First-principles data

compound	symmetry	method	lowest zone-center optical phonon frequency (negative if imaginary) [cm-1]
Hf3CN2	I4/mmm	PET-OMAD-S (machine-learned potential)	125.6
tungsten molybdenum silicide (WMo$_{2}$Si$_{6}$)	C222, No. 21	DFT-PBEsol	169.3